La3Ga5SnO14 in P321 by r2SCANh -> theoretical E_gap 5.0 eV; vs observed: band gap = 4.6 eV (langasite family)
VWO4 in Pmn2_1 by HISS (remark: doubtful: it relaxed to a cell whose proportions differ from the given one's by over 8%) -> magnetic moment 0.5 Bohr magnetons per atom
Ba2CdAs2 in Ibam by MS0 (remark: doubtful: it includes the strain energy of another functional's geometry) -> formation enthalpy -1.0 eV per atom
tetragonal zircon BiVO4 in I41/amd, -2.4% biaxial strain in the (001) plane by r2SCAN -> strain perpendicular to the (001) plane 1.698 %
Ba6Re2N6O in R-3, +1.6% biaxial strain parallel to (0001) by PET-OMat-S (machine-learned potential) -> volume per atom 23 A^3/atom
RaSrCaFeS6 in F-43m, ferromagnetic configuration by r2SCAN (remark: doubtful: it includes the strain energy of another functional's geometry) -> formation enthalpy -1.3 eV per atom
Pb3CdSe2Te2 in R-3m, +1.5% biaxial (11-20) strain at constant perpendicular cell length by HSE06 -> theoretical E_gap 1.1 eV
ZrMnRhGe in F-43m by r2SCAN -> bulk modulus B 197 GPa